According to optB88-vdW, C6H6O4 in P21 (under 4 GPa) has a reciprocal of the direction-averaged inverse hole effective mass of 2.492 m_0.